Simulation summary

Within DFT (PBEsol), Ca2Nb2O7 (calcium pyroniobate) in Cmc21 (constrained to the Sr2Nb2O7 lattice) is found to have a calculated smallest direct gap of 3.108 eV.